Relaxed structures from a DFT study of Si on C's site near the interface of SiO2 on 4H-SiC(1-100)

They can include metastable forms and reference structures, such as a clean host or a free molecule. Learned potentials proposed many of the starting structures, and made any amorphous part.

A periodic cell (C79H4O69Si113), relaxed in r2SCAN:
265
Lattice="12.3112 0 0 0 10.0772 0 -0.1149 0.7693 25.09" pbc="T T T"
Si 7.623 5.191 0.198
Si 4.526 5.313 0.188
C 7.756 7.097 0.196
C 1.483 7.213 0.228
C 4.595 7.225 0.163
H 3.025 10.066 0.17
Si 1.477 5.324 0.318
Si 10.748 5.175 0.358
C 10.739 7.067 0.367
Si 6.089 2.726 1.138
Si 3.023 2.818 1.141
C 6.071 4.612 1.063
C 9.153 4.576 1.139
Si 3.045 7.8 1.129
Si 6.156 7.807 1.051
Si 9.181 2.732 1.224
Si 12.291 2.685 1.159
C 12.299 4.571 1.182
C 3.029 4.713 1.196
Si 9.208 7.794 1.188
Si 12.277 7.795 1.178
C 3.034 9.669 1.194
C 6.159 9.691 1.155
C 9.186 9.69 1.171
C 12.229 9.674 1.187
Si 1.491 0.234 2.04
Si 4.584 0.242 2.02
C 1.52 2.126 2.039
C 4.547 2.14 2.013
Si 7.657 0.228 2.082
Si 10.716 0.223 2.09
C 7.628 2.124 2.064
C 10.738 2.118 2.071
Si 6.101 5.258 2.883
Si 9.176 5.253 2.921
C 9.198 7.15 2.942
C 12.277 7.144 2.941
C 3.04 7.182 2.919
C 6.138 7.158 2.853
Si 12.277 5.242 2.955
Si 3.035 5.294 2.958
Si 7.643 2.748 3.825
Si 10.732 2.747 3.834
Si 1.501 2.752 3.823
Si 4.561 2.754 3.805
C 4.574 4.646 3.817
C 7.638 4.637 3.803
C 10.723 4.634 3.825
Si 1.501 7.792 3.825
Si 4.59 7.797 3.783
Si 7.654 7.779 3.805
Si 10.737 7.776 3.831
C 1.487 9.68 3.82
C 4.582 9.685 3.802
C 7.657 9.667 3.838
C 10.724 9.664 3.847
C 1.501 4.642 3.856
Si 3.033 0.233 4.697
Si 6.113 0.232 4.701
Si 9.189 0.227 4.726
Si 12.264 0.232 4.718
C 3.032 2.13 4.706
C 6.104 2.126 4.689
C 9.189 2.124 4.715
C 12.268 2.13 4.714
Si 1.492 5.276 5.633
Si 4.572 5.276 5.596
Si 7.65 5.273 5.585
Si 10.728 5.273 5.608
C 1.494 7.171 5.61
C 4.578 7.173 5.574
C 7.652 7.165 5.582
C 10.73 7.163 5.604
Si 3.024 2.761 6.48
Si 6.112 2.754 6.455
Si 9.192 2.754 6.491
Si 12.256 2.76 6.489
C 6.113 4.64 6.462
C 9.194 4.643 6.488
C 12.258 4.648 6.526
C 3.034 4.652 6.523
Si 3.037 7.795 6.487
Si 6.117 7.795 6.466
Si 9.189 7.792 6.482
Si 12.259 7.793 6.499
C 3.025 9.686 6.477
C 6.114 9.682 6.472
C 9.191 9.68 6.495
C 12.256 9.682 6.492
Si 4.572 0.241 7.343
C 4.576 2.135 7.321
Si 1.479 0.246 7.367
Si 7.651 0.235 7.367
Si 10.723 0.241 7.388
C 1.472 2.144 7.363
C 7.648 2.129 7.353
C 10.728 2.141 7.4
Si 6.117 5.275 8.226
C 6.125 7.166 8.234
Si 3.038 5.287 8.323
Si 9.197 5.278 8.27
Si 12.251 5.28 8.322
C 3.033 7.179 8.281
C 9.186 7.17 8.257
C 12.243 7.169 8.284
Si 1.46 2.762 9.143
Si 4.579 2.76 9.078
Si 7.643 2.756 9.124
C 7.648 4.643 9.102
Si 1.467 7.808 9.147
Si 4.608 7.799 9.128
Si 7.653 7.796 9.144
C 1.456 9.687 9.137
C 4.577 9.67 9.101
C 7.653 9.682 9.14
Si 10.723 2.769 9.193
C 1.489 4.655 9.241
C 4.608 4.653 9.165
C 10.711 4.66 9.246
Si 10.698 7.8 9.174
C 10.718 9.691 9.163
C 3.028 2.061 9.848
C 6.089 2.118 9.957
C 9.171 2.132 10.03
Si 3.027 10.265 9.963
Si 6.101 10.311 9.992
Si 9.183 10.326 10.047
C 12.262 2.164 10.115
Si 12.24 10.335 10.067
Si 7.664 5.272 10.855
C 1.439 7.235 10.931
C 4.656 7.22 10.913
C 7.66 7.173 10.923
Si 4.794 5.34 10.952
Si 1.356 5.366 11.037
C 10.664 7.2 10.979
Si 10.676 5.313 11.071
Si 3.008 2.554 11.573
Si 6.034 2.703 11.717
Si 3.058 7.79 11.73
C 3.018 9.639 11.745
Si 9.175 2.733 11.809
C 9.104 4.609 11.821
Si 12.202 7.849 11.792
Si 6.16 7.854 11.811
C 6.117 9.708 11.758
C 9.178 9.742 11.837
C 12.205 9.69 11.847
Si 12.254 2.808 11.946
C 6.261 4.579 11.856
Si 9.14 7.869 11.862
C 12.188 4.724 12.043
Si 3.14 4.692 12.231
C 1.533 2.038 12.627
C 4.499 2.026 12.575
C 7.575 2.147 12.638
Si 1.477 10.256 12.632
Si 4.556 10.259 12.647
C 10.693 2.138 12.733
Si 7.609 10.365 12.68
Si 10.704 10.348 12.802
O 8.672 4.971 13.202
O 3.22 7.241 13.258
O 12.12 7.221 13.312
O 6.354 7.496 13.433
Si 7.113 4.476 13.544
O 8.945 7.595 13.491
Si 0.04 5.65 13.71
H 10.62 2.537 13.755
O 3.756 4.457 13.772
O 2.039 2.475 13.941
O 7.272 2.859 13.89
Si 3.668 2.84 14.006
H 4.545 9.742 14.036
O 7.559 9.732 14.19
O 1.494 9.808 14.176
Si 7.614 8.101 14.311
O 1.531 5.653 14.368
O 10.73 9.88 14.381
Si 2.57 6.873 14.707
O 6.459 5.055 14.893
O 11.412 5.202 14.95
O 4.246 2.318 15.378
Si 1.604 8.841 15.463
O 3.748 6.42 15.708
O 7.582 7.762 15.888
Si 11.072 9.436 15.908
O 0.095 8.517 15.98
O 11.193 3.125 16.486
Si 11.595 4.693 16.48
Si 6.517 4.834 16.502
O 2.468 9.719 16.53
O 9.854 8.661 16.602
O 8.086 4.796 16.836
O 11.423 0.612 16.854
Si 4.463 2.645 16.926
Si 4.46 6.981 17.039
O 4.785 8.593 16.972
O 5.858 3.449 17.05
O 0.814 4.806 17.059
O 5.774 6.072 17.248
Si 8.421 8.243 17.221
O 3.292 3.648 17.42
Si 11.811 2.01 17.484
O 10.579 5.459 17.476
Si 3.769 9.784 17.492
O 4.45 1.176 17.615
O 1.098 2.274 17.642
Si 1.754 3.748 17.887
Si 9.044 5.38 17.99
O 7.705 9.5 18.008
O 8.593 6.947 18.223
O 3.399 6.826 18.265
O 11.208 2.209 18.964
O 3.283 9.39 18.986
O 8.896 4.299 19.203
O 1.79 4.167 19.439
Si 3.379 7.863 19.522
Si 8.008 10.129 19.513
O 9.597 9.75 19.587
O 7.882 1.718 19.796
O 4.827 7.699 20.203
O 11.686 8.096 20.321
Si 8.566 3.173 20.351
O 2.076 7.563 20.399
O 7.028 9.255 20.519
Si 11.328 2.122 20.575
Si 10.682 9.329 20.711
Si 1.207 4.28 20.933
Si 0.619 7.307 21.048
O 11.573 10.655 21.012
O 9.912 2.684 21.11
O 0.411 5.697 21.068
Si 6.121 8.01 21.112
O 0.197 3.04 21.18
O 6.941 6.618 21.273
O 7.815 4.118 21.482
O 9.681 8.952 21.916
O 2.465 4.137 21.975
Si 7.824 5.6 22.187
O 9.254 6.405 22.364
O 0.643 7.907 22.538
O 5.498 8.314 22.567
Si 9.381 7.886 23.061
O 2.935 8.986 23.104
Si 2.753 4.526 23.515
Si 1.4 8.809 23.627
Si 4.47 8.943 23.618
O 7.328 5.451 23.736
O 0.755 10.321 23.672
O 4.968 10.51 23.723
O 4.099 5.444 23.77
O 7.639 0.932 23.854
O 10.488 0.901 23.879
O 1.462 5.441 23.912
O 8.005 8.253 23.891
H 10.695 5.514 24.043
O 10.659 8.143 24.035
Si 6.161 1.147 24.549
Si 11.978 1.066 24.557
Si 9.064 1.241 24.593
O 2.862 3.282 24.589
O 5.943 2.756 24.747
O -0.095 2.686 24.767
O 9.076 2.863 24.811

A periodic cell (C79H4O69Si113, charge +1, net moment 1 μB), relaxed in r2SCAN:
265
Lattice="12.3112 0 0 0 10.0772 0 -0.1149 0.7693 25.09" pbc="T T T"
Si 7.622 5.192 0.198
Si 4.526 5.313 0.186
C 7.755 7.098 0.196
C 1.483 7.213 0.227
C 4.595 7.225 0.16
H 3.025 10.068 0.169
Si 1.477 5.323 0.314
Si 10.747 5.176 0.357
C 10.738 7.068 0.365
Si 6.155 7.808 1.047
Si 6.088 2.727 1.137
Si 3.023 2.819 1.14
C 6.07 4.612 1.065
C 9.152 4.577 1.141
Si 3.045 7.801 1.123
Si 9.181 2.733 1.224
Si 12.291 2.686 1.157
C 12.299 4.572 1.182
C 3.029 4.713 1.196
Si 9.207 7.795 1.185
Si 12.276 7.796 1.173
C 3.034 9.67 1.194
C 6.159 9.692 1.155
C 9.186 9.691 1.172
C 12.229 9.674 1.187
Si 1.49 0.235 2.037
Si 4.584 0.243 2.016
C 1.52 2.127 2.041
C 4.547 2.141 2.015
Si 7.657 0.229 2.079
Si 10.716 0.225 2.087
C 7.627 2.125 2.066
C 10.738 2.12 2.073
Si 6.101 5.26 2.881
Si 9.175 5.255 2.92
C 12.277 7.145 2.94
C 3.04 7.183 2.918
C 6.137 7.159 2.853
C 9.198 7.152 2.942
Si 12.277 5.244 2.952
Si 3.035 5.296 2.955
Si 10.732 2.748 3.832
Si 1.501 2.754 3.821
Si 4.561 2.756 3.802
Si 7.642 2.751 3.823
C 4.573 4.647 3.82
C 7.637 4.638 3.807
C 10.723 4.636 3.828
Si 1.501 7.794 3.819
Si 4.59 7.798 3.777
Si 7.653 7.781 3.801
Si 10.737 7.777 3.826
C 1.487 9.682 3.821
C 4.582 9.687 3.803
C 7.656 9.669 3.84
C 10.724 9.666 3.848
C 1.502 4.643 3.858
Si 3.034 0.235 4.692
Si 6.113 0.235 4.697
Si 9.19 0.229 4.723
Si 12.265 0.234 4.714
C 3.031 2.132 4.709
C 6.104 2.128 4.692
C 9.189 2.127 4.717
C 12.268 2.131 4.717
Si 1.492 5.279 5.63
Si 4.572 5.279 5.594
Si 7.649 5.276 5.583
Si 10.728 5.276 5.605
C 1.494 7.173 5.611
C 4.579 7.175 5.574
C 7.652 7.167 5.584
C 10.73 7.166 5.605
Si 3.024 2.764 6.476
Si 6.113 2.756 6.453
Si 9.193 2.757 6.487
Si 12.255 2.761 6.486
C 6.11 4.643 6.47
C 9.194 4.646 6.49
C 12.26 4.65 6.53
C 3.034 4.654 6.529
Si 3.038 7.797 6.478
Si 6.118 7.798 6.46
Si 9.189 7.795 6.478
Si 12.258 7.795 6.492
C 3.026 9.687 6.479
C 6.114 9.685 6.475
C 9.192 9.683 6.497
C 12.258 9.684 6.495
Si 4.572 0.244 7.337
C 4.575 2.138 7.326
Si 1.48 0.247 7.362
Si 7.652 0.239 7.362
Si 10.724 0.244 7.384
C 1.472 2.144 7.368
C 7.648 2.133 7.356
C 10.729 2.144 7.404
Si 6.119 5.28 8.228
C 6.127 7.17 8.235
Si 3.038 5.289 8.321
Si 9.197 5.284 8.266
Si 12.247 5.283 8.318
C 3.035 7.181 8.28
C 9.188 7.175 8.26
C 12.243 7.172 8.284
Si 1.45 2.761 9.135
Si 4.588 2.762 9.072
Si 7.649 2.761 9.119
C 7.649 4.649 9.107
Si 1.469 7.806 9.133
Si 4.611 7.803 9.114
Si 7.656 7.802 9.14
C 1.46 9.691 9.146
C 4.577 9.678 9.107
C 7.655 9.687 9.142
Si 10.721 2.773 9.191
C 1.488 4.651 9.249
C 4.603 4.652 9.184
C 10.71 4.664 9.248
Si 10.699 7.805 9.172
C 10.719 9.695 9.165
C 3.027 2.083 9.865
C 6.092 2.124 9.959
C 9.172 2.137 10.034
Si 3.03 10.264 9.967
Si 6.108 10.319 9.987
Si 9.185 10.33 10.046
C 12.263 2.168 10.123
Si 12.237 10.338 10.064
Si 7.672 5.282 10.854
C 1.447 7.22 10.924
C 4.66 7.221 10.906
C 7.66 7.183 10.925
Si 1.343 5.334 11.036
Si 4.809 5.328 10.96
C 10.669 7.207 10.986
Si 10.671 5.321 11.065
Si 3.015 2.59 11.569
Si 6.057 2.72 11.709
Si 3.06 7.784 11.688
Si 9.179 2.737 11.809
C 9.107 4.614 11.825
Si 12.207 7.849 11.797
Si 6.165 7.865 11.814
C 3.024 9.631 11.776
C 6.114 9.726 11.76
C 9.181 9.747 11.839
C 12.214 9.698 11.849
Si 12.236 2.82 11.946
C 6.272 4.587 11.863
Si 9.14 7.876 11.866
C 12.178 4.726 12.046
Si 3.163 4.983 12.413
C 1.553 2.108 12.627
C 4.489 2.087 12.563
C 7.578 2.152 12.644
Si 1.478 10.286 12.617
Si 4.564 10.291 12.639
C 10.694 2.138 12.743
Si 7.617 10.37 12.685
Si 10.702 10.347 12.809
O 3.187 6.912 13.139
O 8.681 4.972 13.207
O 12.149 7.217 13.317
O 6.339 7.512 13.437
O 8.935 7.597 13.491
Si 7.126 4.478 13.556
Si 0.012 5.639 13.723
H 10.618 2.537 13.765
O 3.752 4.438 13.849
O 7.274 2.86 13.895
O 2.036 2.478 13.958
Si 3.668 2.819 14.04
H 4.554 9.821 14.046
O 7.557 9.737 14.191
O 1.5 9.873 14.169
Si 7.61 8.105 14.32
O 1.502 5.617 14.41
O 10.734 9.868 14.379
Si 2.539 6.848 14.708
O 6.454 5.057 14.893
O 11.381 5.193 14.955
O 4.261 2.264 15.384
Si 1.611 8.871 15.425
O 3.747 6.468 15.689
O 7.584 7.763 15.891
O 0.118 8.506 15.939
Si 11.08 9.419 15.908
O 11.192 3.103 16.478
Si 11.58 4.674 16.488
Si 6.516 4.826 16.505
O 2.503 9.688 16.5
O 9.869 8.635 16.598
O 11.451 0.59 16.847
O 8.082 4.792 16.833
Si 4.461 2.633 16.935
O 5.853 3.44 17.04
Si 4.464 6.989 17.047
O 4.807 8.594 16.989
O 0.803 4.795 17.054
O 5.762 6.061 17.239
Si 8.43 8.238 17.228
O 3.281 3.646 17.38
Si 11.813 1.994 17.485
O 10.571 5.441 17.483
Si 3.777 9.774 17.505
O 4.439 1.173 17.637
O 1.1 2.265 17.637
Si 1.75 3.742 17.884
Si 9.036 5.369 18
O 7.716 9.499 18.001
O 3.385 6.824 18.249
O 8.59 6.938 18.224
O 11.205 2.192 18.958
O 3.259 9.376 18.982
O 8.882 4.286 19.204
O 1.803 4.163 19.432
Si 3.368 7.849 19.524
Si 8.012 10.121 19.515
O 9.601 9.736 19.581
O 7.884 1.707 19.801
O 4.827 7.69 20.183
O 11.683 8.083 20.322
Si 8.565 3.162 20.36
O 2.072 7.543 20.401
O 7.026 9.24 20.507
Si 11.331 2.11 20.573
Si 10.682 9.319 20.712
Si 1.212 4.271 20.93
O 11.575 10.644 21.009
O 9.918 2.679 21.107
O 0.408 5.682 21.065
Si 0.612 7.293 21.052
Si 6.117 7.999 21.104
O 0.207 3.026 21.162
O 6.933 6.605 21.269
O 7.816 4.109 21.489
O 9.677 8.95 21.915
O 2.468 4.131 21.973
Si 7.82 5.594 22.189
O 9.247 6.404 22.364
O 0.64 7.899 22.538
O 5.487 8.31 22.553
Si 9.375 7.884 23.06
O 2.932 8.985 23.101
Si 2.754 4.523 23.513
Si 1.398 8.807 23.623
Si 4.468 8.942 23.611
O 7.324 5.449 23.739
O 0.751 10.318 23.67
O 4.97 10.506 23.72
O 4.099 5.441 23.77
O 7.639 0.934 23.853
O 10.487 0.902 23.879
O 1.462 5.438 23.912
O 7.999 8.253 23.89
H 10.692 5.511 24.043
O 10.654 8.142 24.034
Si 6.161 1.147 24.545
Si 11.978 1.067 24.554
Si 9.064 1.242 24.591
O 2.862 3.281 24.591
O 5.941 2.756 24.748
O -0.094 2.686 24.768
O 9.076 2.864 24.812

A periodic cell (C79H4O69Si113), relaxed in r2SCAN:
265
Lattice="12.3112 0 0 0 10.0772 0 -0.1149 0.7693 25.09" pbc="T T T"
Si 7.624 5.179 0.183
Si 4.532 5.292 0.168
C 7.761 7.083 0.199
C 1.495 7.198 0.234
C 4.606 7.205 0.154
H 3.039 10.043 0.169
Si 10.755 5.157 0.339
Si 1.484 5.308 0.308
C 10.745 7.049 0.364
C 6.077 4.59 1.048
Si 6.165 7.786 1.049
Si 6.099 2.706 1.131
Si 3.031 2.797 1.119
C 9.157 4.554 1.114
Si 3.059 7.777 1.127
Si 9.188 2.71 1.214
Si 12.299 2.665 1.151
C -0.006 4.551 1.167
C 3.038 4.69 1.178
Si 9.216 7.773 1.189
Si 12.284 7.775 1.176
C 3.046 9.645 1.193
C 6.17 9.669 1.153
C 9.195 9.667 1.169
C 12.238 9.653 1.185
Si 1.502 0.209 2.035
Si 4.596 0.218 2.017
C 1.531 2.102 2.026
C 4.555 2.116 2
Si 7.668 0.204 2.08
Si 10.726 0.201 2.086
C 7.637 2.1 2.058
C 10.745 2.095 2.062
C 6.15 7.131 2.848
Si 6.112 5.232 2.868
Si 9.183 5.226 2.899
Si 12.285 5.216 2.939
Si 3.048 5.265 2.941
C 9.209 7.123 2.938
C 12.288 7.117 2.935
C 3.056 7.153 2.914
Si 1.515 2.721 3.81
Si 4.573 2.724 3.793
Si 7.654 2.72 3.819
Si 10.742 2.718 3.824
C 1.514 4.611 3.833
C 4.587 4.615 3.799
C 7.65 4.608 3.786
C 10.726 4.605 3.799
Si 10.748 7.748 3.826
Si 1.515 7.762 3.818
Si 4.605 7.767 3.779
Si 7.666 7.751 3.802
C 7.671 9.639 3.838
C 10.736 9.636 3.844
C 1.502 9.65 3.815
C 4.597 9.656 3.799
Si 3.049 0.2 4.694
Si 6.127 0.201 4.7
Si 9.204 0.196 4.727
Si 12.28 0.2 4.713
C 3.046 2.096 4.696
C 6.115 2.094 4.683
C 9.201 2.094 4.71
C 12.282 2.096 4.701
Si 1.505 5.241 5.606
Si 4.59 5.241 5.575
Si 7.664 5.24 5.567
Si 10.731 5.24 5.574
C 1.512 7.136 5.603
C 4.598 7.139 5.569
C 7.668 7.133 5.579
C 10.744 7.131 5.597
C 6.131 4.604 6.439
Si 3.043 2.723 6.47
Si 6.126 2.718 6.451
Si 9.208 2.719 6.486
Si 12.273 2.722 6.474
C 3.052 4.613 6.491
C 9.205 4.609 6.47
C 12.256 4.609 6.466
Si 3.058 7.757 6.481
Si 6.135 7.76 6.466
Si 9.207 7.758 6.48
Si 12.277 7.759 6.491
C 3.046 9.647 6.475
C 6.133 9.647 6.474
C 9.212 9.646 6.499
C 12.278 9.647 6.489
C 4.591 2.095 7.325
Si 4.591 10.276 7.348
C 1.493 2.099 7.354
C 7.662 2.093 7.353
C 10.749 2.103 7.392
Si 1.503 10.282 7.366
Si 7.67 10.277 7.37
Si 10.75 10.281 7.392
Si 6.138 5.234 8.199
Si 12.243 5.237 8.239
C 6.148 7.126 8.236
Si 3.053 5.244 8.282
Si 9.211 5.241 8.252
C 3.059 7.137 8.276
C 9.209 7.134 8.257
C 12.265 7.13 8.273
Si 1.484 2.711 9.132
Si 4.596 2.715 9.084
Si 7.662 2.718 9.125
C 1.454 4.605 9.1
C 4.637 4.61 9.126
C 7.663 4.605 9.087
Si 1.497 7.769 9.142
Si 4.631 7.751 9.137
Si 7.677 7.76 9.146
C 1.489 9.642 9.142
C 4.607 9.621 9.111
C 7.679 9.646 9.146
Si 10.75 2.728 9.183
C 10.727 4.619 9.207
Si 10.726 7.761 9.175
C 10.755 9.651 9.175
C 3.053 1.997 9.879
C 6.106 2.082 9.974
C 9.196 2.09 10.021
Si 3.06 10.197 9.984
Si 6.128 10.274 10.003
Si 9.216 10.285 10.05
C -0.019 2.115 10.114
Si -0.026 10.286 10.089
Si 7.688 5.238 10.838
Si 1.286 5.331 10.834
Si 4.838 5.298 10.914
C 7.69 7.139 10.932
C 1.478 7.196 10.926
C 4.691 7.171 10.934
Si 10.7 5.267 11.029
C 10.699 7.159 10.983
Si 3.035 2.413 11.636
Si 6.065 2.677 11.737
Si 9.212 2.691 11.794
Si 3.021 4.57 11.841
C 9.137 4.565 11.777
Si 3.106 7.705 11.8
Si 6.196 7.827 11.83
Si 12.246 7.796 11.807
C 3.075 9.581 11.798
C 6.152 9.688 11.773
C 9.222 9.704 11.844
Si -0.019 2.754 11.941
C 6.285 4.549 11.857
Si 9.175 7.829 11.877
C -0.038 9.643 11.89
C 12.212 4.667 11.976
C 7.613 2.122 12.639
C 1.561 1.975 12.715
C 4.54 2.043 12.674
C 10.725 2.096 12.727
Si 1.548 10.171 12.734
Si 4.613 10.234 12.709
Si 7.657 10.34 12.685
Si 10.755 10.305 12.809
O 8.736 4.956 13.151
O 3.255 7.086 13.339
O 12.187 7.139 13.311
Si 7.194 4.461 13.525
O 6.391 7.497 13.457
O 8.976 7.572 13.511
H 10.652 2.501 13.746
Si 0.037 5.555 13.671
Si 2.943 5.531 13.791
O 7.338 2.849 13.891
O 2.069 2.541 13.969
H 4.63 9.699 14.084
Si 3.706 2.845 14.159
O 1.731 9.608 14.239
O 7.613 9.725 14.2
Si 7.656 8.094 14.341
O 1.468 5.426 14.433
O 10.828 9.831 14.381
O 3.931 4.463 14.582
O 11.309 5.098 14.821
O 6.642 5.122 14.859
O 4.132 2.079 15.501
Si 1.746 8.937 15.703
O 2.772 7.669 15.824
O 7.633 7.806 15.933
Si 11.174 9.4 15.912
O 0.211 8.489 15.995
Si 11.314 4.677 16.386
Si 6.108 5.127 16.385
O 11.004 3.087 16.464
O 5.081 6.385 16.486
O 9.932 8.665 16.608
O 11.502 0.601 16.828
O 2.272 10.057 16.763
Si 4.185 2.824 16.936
Si 3.995 7.49 16.893
O 5.497 3.745 16.963
O 0.436 4.916 17.144
O 10.124 5.454 17.134
O 4.617 8.997 17.128
O 2.965 3.861 17.168
Si 8.482 8.344 17.247
O 7.427 5.24 17.263
Si 11.69 2.029 17.481
O 0.934 2.41 17.706
Si 3.575 10.127 17.739
O 4.167 1.546 17.943
Si 1.517 3.918 17.856
Si 8.785 5.528 18.036
O 7.755 9.636 17.964
O 3.273 7.059 18.28
O 8.641 7.139 18.356
O 11.038 2.163 18.948
O 8.878 4.366 19.18
O 3.16 9.575 19.208
O 1.757 4.331 19.395
Si 8.01 10.205 19.498
Si 3.325 8.003 19.599
O 9.587 9.797 19.606
O 7.876 1.785 19.785
O 4.808 7.789 20.188
Si 8.545 3.242 20.334
O 11.682 8.151 20.345
O 2.072 7.587 20.502
O 7.014 9.319 20.48
Si 11.27 2.159 20.552
Si 10.664 9.373 20.734
Si 1.177 4.339 20.899
O 11.533 10.711 21.044
O 9.886 2.773 21.119
O 0.179 3.078 21.064
O 0.358 5.734 21.095
Si 0.59 7.34 21.087
Si 6.116 8.073 21.085
O 6.936 6.677 21.237
O 7.769 4.172 21.454
O 2.431 4.15 21.944
O 9.659 8.979 21.931
Si 7.796 5.647 22.164
O 9.238 6.426 22.353
O 0.598 7.917 22.584
O 5.512 8.347 22.555
Si 9.369 7.898 23.062
O 2.937 8.965 23.103
Si 2.745 4.519 23.487
Si 1.407 8.806 23.642
Si 4.473 8.939 23.615
O 4.096 5.43 23.747
O 7.301 5.479 23.712
O 0.778 10.323 23.682
O 4.957 10.509 23.735
O 7.644 0.911 23.85
O 10.497 0.883 23.88
O 1.461 5.437 23.899
O 7.995 8.253 23.897
H 10.704 5.508 24.02
O 10.646 8.143 24.037
Si 6.168 1.13 24.547
Si 11.985 1.053 24.557
Si 9.07 1.218 24.589
O 2.86 3.272 24.563
O 5.958 2.741 24.74
O -0.091 2.672 24.759
O 9.08 2.84 24.802
